First-principles data

Crystal & Symmetry & Case & Theory & Remark & Result \\
\hline
aqueous oxidation of the Si-H bond of SiH(SiH3)2-H (a cluster model of silicon) by H2O2 with HF & - & 1 mol dm⁻³ preassociated etchant, 3 further water molecules treated explicitly, oxidation in one elementary step & r²SCAN-D4/SMD//B3LYP-D4 & this method missed its lab check; B3LYP-D4 and ωB97M-V disagree, so the saddle may be misplaced & Gibbs energy barrier at 25 °C (largest rise from the reactants or any minimum reached first) 98.0 kJ/mol; log10 of the Eyring rate per bond in s⁻¹ (25 °C, 1 mol/L of preassociated etchant) -4.4 \\
amorphous InGaZnO4 & - & O atom (bonded to 1 In and 2 Ga; 2.76 Å from the defect) at interstitial H (charge +1; as a hydroxyl; nearest metals Ga at 2.4 Å, Ga at 2.5 Å, In at 2.5 Å, In at 2.6 Å and Zn at 3.3 Å) & LAK on r²SCAN geometries & such values missed their lab check; a learned potential made the glass & quadrupole coupling C_Q of ¹⁷O 3.69 MHz \\
0.25 ML O(fcc)/Ir(111)-(2×2) & - & C atom (in C5H5; bonded to H and 2 C, and to Ir of the surface; one of 5 alike) of the adsorbed product of the step RuCp2 → Ru(C5H5)* + C5H5*, surface coverage 0.98 nm⁻² & PBEsol ΔSCF on r²SCAN+rVV10 geometries & not checked against measurements; the product may have lower forms & core-level C 1s binding-energy shift (relative to C bonded to H, 2 C and Ru in gaseous RuCp2, after adding the adsorbate-free surface's work function) -0.26 eV \\
amorphous multicomponent oxide with In, Ga and Zn cations in a mole ratio of 2:1:1 & - & Zn atom (bonded to 4 O; 3.90 Å from the defect) at an O vacancy holding two H (charge +2; as one H on metal and a hydroxyl; the missing O was bonded to 1 In, 1 Ga and 2 Zn; nearest metals In at 1.8 Å, Zn at 2.0 Å, Zn at 2.2 Å, Ga at 2.4 Å and Zn at 3.6 Å) & HSE06 on r²SCAN geometries & such values missed their lab check; a learned potential made the glass; the sign means little, as η is near 1 & quadrupole coupling C_Q of ⁶⁷Zn -22.1 MHz \\
an O vacancy near the interface of amorphous SiO2 on amorphous InGaZnO4 (model 2) & - & 5.7 Å into the amorphous SiO2 from interface 1, at a site bonded to 2 Si & HSE06 & one site in one model; one charge is only metastable; this method missed its lab check & transition level above valence band of amorphous InGaZnO4 (+2/+1) 2.92 eV; transition level below conduction band of amorphous InGaZnO4 (+2/+1) -0.30 eV; transition level above valence band of amorphous SiO2 (+2/+1) 4.08 eV; transition level below conduction band of amorphous SiO2 (+2/+1) 3.39 eV \\
GaN (gallium(III) nitride) & - & Fe$_{\mathrm{Ga}}$ center, charge 0, spin 5/2, about C3v symmetry, nucleus: Ga with 4 N at 1.94 to 1.95 Å, 3.18 Å from the atom with the most spin, mean of 3 alike & r²SCAN on HSE06 geometries & the isotropic part lacks core polarization; in a test radical the isotropic part was over 25% off the all-electron value & isotropic ⁶⁹Ga hyperfine coupling a 7.35 MHz; axial ⁶⁹Ga hyperfine coupling b (A∥ = a + 2b) 1.03 MHz \\
Ga$_2$O$_3$ with an amorphous structure & - & O atom (bonded to 3 Ga; 3.30 Å from the defect) at an O vacancy (charge 0; the missing O was bonded to 3 Ga; nearest metals Ga at 1.4 Å, Ga at 1.6 Å, Ga at 2.1 Å, Ga at 3.0 Å and Ga at 3.4 Å) & HSE06 on r²SCAN geometries & such values missed their lab check; a learned potential made the glass & quadrupole coupling C_Q of ¹⁷O 6.36 MHz \\
BN (boron nitride) & F-43m & Na$_{\mathrm{i}}$ center & DD-RSH-CAM & - & distance from the Na atom to its nearest neighbour, B (charge 0) 1.79 Å \\
monoclinic hafnium dioxide & - & Nb$_{\mathrm{Hf}}$ center, charge -1, spin 1, about C1 symmetry, nucleus: O with 3 Hf at 2.11 to 2.21 Å and 1 Nb at 2.26 Å, 2.26 Å from the atom with the most spin & HSE06 & - & isotropic ¹⁷O hyperfine coupling a 1.69 MHz; axial ¹⁷O hyperfine coupling b (A∥ = a + 2b) 1.02 MHz; quadrupole coupling eQVzz/h of ¹⁷O -1.03 MHz; field-gradient asymmetry η 0.44; net spin on the atom (in its Voronoi cell) 0.047 electrons; net s spin on the atom (in its PAW sphere) -0.001 electrons \\
gas-phase reaction HfCl3(O2CH) → HfCl3 + O2CH & - & - & ωB97M-V//PBE0-D3(BJ) & not checked against measurements & bond dissociation enthalpy at 298 K 541.8 kJ/mol; Gibbs energy of reaction at 298 K and 1 bar 490 kJ/mol; Gibbs energy of reaction at 500 K and 1 bar 454 kJ/mol; Gibbs energy of reaction at 700 K and 1 bar 419 kJ/mol \\
α-cristobalite SiO$_2$(101) with single silanols (one OH per surface Si) at 4.9 per nm² & - & reaction O-H* + Si2H6 → O-SiH3* + SiH4 (first ligand exchange), 1.63 nm² surface cell & ωB97M-V//r²SCAN+rVV10 & r2SCAN+rVV10 missed its lab check on barriers; a lower path may exist & activation barrier (from the adsorbed state) 1.86 eV; transition-state energy (relative to the separated reactants) 1.48 eV; reverse barrier (from the adsorbed products) 2.85 eV; overall barrier (largest rise from any state to a later one, desorption included) 1.86 eV \\
Ne + As system (two neutral atoms in free space) & - & lowest state found, E$_{int}$/V$_{nn}$, with V$_{nn}$ the nuclear repulsion energy & scalar-relativistic r²SCAN & not checked against measurements & screening function (0.45 Å apart) 0.0860; screening function (0.5 Å apart) 0.0705; screening function (0.6 Å apart) 0.0495; screening function (0.7 Å apart) 0.0351; screening function (0.8 Å apart) 0.0239; screening function (0.9 Å apart) 0.0160 \\
4-layer stack of InSe in AbbA BccB CbbC AccA stacking & - & anion positions in capital letters, lowest atomic plane first & optB86b-vdW & not checked against measurements & mean electrostatic potential at layer 2's atoms minus layer 1's (from the bottom) 7.5 mV; mean electrostatic potential at layer 3's atoms minus layer 2's (from the bottom) 0.0 mV; mean electrostatic potential at layer 4's atoms minus layer 3's (from the bottom) -7.5 mV \\
amorphous InGaO_x (In/Ga = 1/2) & - & O atom (bonded to 2 In and 1 Ga; 2.55 Å from the defect) at an O vacancy holding one H (charge -1; as H on metal; the missing O was bonded to 2 In and 2 Ga; nearest metals Ga at 1.9 Å, Ga at 2.4 Å, In at 2.5 Å, In at 2.6 Å and In at 2.7 Å) & LAK on r²SCAN geometries & such values missed their lab check; a learned potential made the glass; metals trap two of the electrons, and in HSE06 such forms are almost never as stable as charge +1 & quadrupole coupling C_Q of ¹⁷O 5.05 MHz \\
elementary step SiHCH₂CHCH₂* → SiCH₂CHCH₂* + H* at the Ni/Si-terminated (111) surface of NiSi & - & - & harmonic transition-state theory on r²SCAN+rVV10//rev-vdW-DF2 & the same calculation in rev-vdW-DF2 missed its lab check on barriers; a pose that displaces a surface atom is lower; the saddle is mainly another motion than the bond's breaking & log10 of the backward rate constant in s⁻¹ (300 °C, per site at unit coverages) 3.7 \\
the aqueous equilibrium [VCl(H2O)5]²⁺ + Cl⁻ ⇌ [VCl2(H2O)4]⁺ + H2O & - & - & ωB97M-V/SMD//B3LYP-D4 with no outer waters & this method missed its lab check; the method's mean absolute error on like measurements is 8.1 log units & log10 of the binding constant at 25 °C 7.9; standard Gibbs energy of reaction at 25 °C -44.8 kJ/mol \\
the aqueous cleavage of the Si-O bond of Si(OH)F2-OSiH3 (a cluster model of SiO2) by acid hydrolysis with H3O⁺ & - & 3 further explicit waters, etchant at 1 mol/L, associative path & ωB97M-V/SMD//B3LYP-D4 & this method missed its lab check; the change with temperature is unreliable; probably too high, as the hydronium must stay beside the bond & Gibbs energy barrier at 80 °C (largest rise from the reactants or any minimum reached first) 85.5 kJ/mol; log10 of the Eyring rate per bond in s⁻¹ (80 °C, 1 mol/L of etchant) 0.2; Gibbs energy barrier at 160 °C (largest rise from the reactants or any minimum reached first) 102.3 kJ/mol; log10 of the Eyring rate per bond in s⁻¹ (160 °C, 1 mol/L of etchant) 0.6 \\
clean W(110) surface & - & tricarbonyl(cycloheptatriene)molybdenum adsorbed on a full inhibitor layer of acetylacetone (enol) (bound by Hacac → C5H7O2* + ½ H2; 2.7 per nm²), less one molecule per cell,, supercell area 1.48 nm², p$_{gas}$ = 10 Pa & transition-state theory on rev-vdW-DF2//r²SCAN+rVV10 & not checked against measurements; with estimated vibrations & log10 of the equilibrium fractional coverage by the intact molecule, ignoring reactions (250 °C) 0.0 \\
bare C54-TiSi2(001) & - & reaction SiMe3(NMe2) → C5H14NSi* + H* (by C-H scission; SiMe3(NMe2) = (dimethylamino)trimethylsilane), 1.57 nm² cell & rev-vdW-DF2//r²SCAN+rVV10 & r2SCAN+rVV10 missed its lab check on barriers; the slab has a lower form & transition-state energy (relative to the separated reactants) -0.24 eV \\
amorphous Ta$_2$O$_5$ with 4.7 OH per 100 Å² of surface & - & butylphosphonic acid adsorbed, 1.27 nm² supercell & transition-state theory on r²SCAN+rVV10 & not checked against measurements; one patch of a glass that a learned potential made; the slab has a lower form & Arrhenius activation energy of molecular desorption (250 °C) 2.22 eV; log10 of the prefactor of molecular desorption in s⁻¹ (250 °C) 21.0; log10 of the rate constant of molecular desorption in s⁻¹ (150 °C) -5.4; log10 of the rate constant of molecular desorption in s⁻¹ (250 °C) -0.3; log10 of the rate constant of molecular desorption in s⁻¹ (350 °C) 3.1; log10 of the rate constant of molecular desorption in s⁻¹ (450 °C) 5.6 \\
gaseous Ru(PhEt)(cod) & - & name: (1,5-cyclooctadiene)(ethylbenzene)ruthenium & r²SCAN-D4//ωB97X-D3(BJ) & not checked against measurements & vertical ionization energy 6.61 eV; adiabatic ionization energy 6.06 eV \\
loss of the N(CH$_3$)$_2$ ligand from Al(N(CH$_3$)$_2$)(C$_2$H$_5$)$_2$* to form Al(C$_2$H$_5$)$_2$* and N(CH$_3$)$_2$* on the Al-terminated (110) surface of Al$_3$Ta & - & - & harmonic transition-state theory on optB88-vdW//rev-vdW-DF2 & the same calculation in rev-vdW-DF2 missed its lab check on barriers & log10 of the forward rate constant in s⁻¹ (200 °C) 4.7; log10 of the forward rate constant in s⁻¹ (300 °C) 6.2; log10 of the forward rate constant in s⁻¹ (400 °C) 7.3; log10 of the backward rate constant in s⁻¹ (300 °C, per site at unit coverages) 7.6; log10 of the reaction probability per collision from the gas (300 °C) 0.0 \\
Ga$_7$Pt$_3$ & Im-3m & r2SCAN lattice parameters and atomic positions & r²SCAN with spin–orbit coupling + Boltzmann transport with a constant mean free path & the same calculation in r2SCAN missed its lab check; the mean Hall coefficient's sign depends on the scattering that is assumed & apparent carrier density from the size of the mean Hall coefficient at 295 K 2.42 ×10²² cm⁻³; Hall mobility at 295 K per nm of mean free path 1.41 cm²/(V s) \\
gas-phase reaction Sn(OEt)4 + NH3 → Sn(NH2)(OEt)3 + EtOH & - & - & CCSD(T)//PBE0-D3(BJ) & not checked against measurements; the saddle lies below the separated products; the barrier from the reactants' complex may be much higher & activation enthalpy at 298 K (one step, from separated reactants) 9.9 kJ/mol \\